We ran PET-MAD-S 1.6 (machine-learned potential) on rhombohedral AgZr in R-3m and found that its energy per atom referenced to the P4/nmm structure is 284.7 meV per atom.
We ran rev-vdW-DF2 on hexagonal SnO in P63mc and found that its energy per atom referenced to the P4/nmm structure is 422.9 meV per atom.
We ran r2SCAN meta-GGA on cubic AgI in F-43m (started as I-4m2) (remark: doubtful: it includes the strain energy of another functional's geometry) and found that its energy per atom referenced to the P4/nmm structure is -14.34 meV per atom.
When WS3 in P-421m is calculated with rVV10 (remark: doubtful: it includes the strain energy of another functional's geometry), the energy per atom referenced to the P4/nmm structure is -155.7 meV per atom.